Simulation summary

Calculations on Li6SiAs (P4/mmm, no. 123) with r2SCAN+rVV10 yield a calculated density of 2.08 g/cc, a cohesion energy of 2.69 eV atom⁻¹ and a D(E_F) of 0.194 per eV per atom.
With r2SCAN+D4, we obtain for antimony(III) oxyfluoride (Pca21, no. 29) a calculated density of 5.48 g/cc.
With r2SCAN meta-GGA, we obtain for layered perovskite Ca3Ti2O7 a calculated density of 3.81 g/cc, a decomposition energy (negative if stable) of 11 meV atom⁻¹ and a cohesion energy of 6.36 eV atom⁻¹. Experimentally, Ca3Ti2O7 (Cmc21) has a density of 3.75 g/cm³ (annealed at 1200 C).
With r2SCAN+rVV10, we obtain for SrPtSb (P-6m2) a calculated density of 8.44 g/cc, a decomposition energy (negative if stable) of 6 meV atom⁻¹, a cohesion energy of 4.68 eV atom⁻¹ and a D(E_F) of 0.45 per eV per atom.
Calculations on SrSnP (P4/nmm, no. 129) with r2SCAN+rVV10 yield a calculated density of 4.65 g/cc, a decomposition energy (negative if stable) of -29 meV atom⁻¹, a cohesion energy of 3.88 eV atom⁻¹ and a D(E_F) of 0.27 per eV per atom.
With r2SCAN+rVV10, we obtain for K4WGeP4 (I222) a calculated density of 3.06 g/cc and a cohesion energy of 3.49 eV atom⁻¹.
With r2SCAN meta-GGA, we obtain for wolframite-type scandium tantalate a calculated density of 6.89 g/cc, a decomposition energy (negative if stable) of -71 meV atom⁻¹ and a cohesion energy of 7.37 eV atom⁻¹.
With r2SCAN meta-GGA, we obtain for Pd4H3 (Pm-3m, no. 221) a calculated density of 10.56 g/cc and a D(E_F) of 0.27 per eV per atom.
Calculations on KGa2I3Br4 (Cm, no. 8) with r2SCAN+rVV10 yield a calculated density of 3.91 g/cc, a decomposition energy (negative if stable) of 54 meV atom⁻¹ and a cohesion energy of 2.70 eV atom⁻¹.
Calculations on LuMgPd2 (Fm-3m, no. 225) with GGA-PBEsol yield a calculated density of 9.64 g/cc and a D(E_F) of 0.48 per eV per atom.
Calculations on In2Sb2Te3Se2 (R-3m, no. 166) with r2SCAN+rVV10 yield a calculated density of 5.93 g/cc, a decomposition energy (negative if stable) of 28 meV atom⁻¹ and a cohesion energy of 2.99 eV atom⁻¹.
With r2SCAN+rVV10, we obtain for TcAlSi (C2/m, no. 12) a calculated density of 6.37 g/cc, a decomposition energy (negative if stable) of 33 meV atom⁻¹ and a cohesion energy of 5.72 eV atom⁻¹.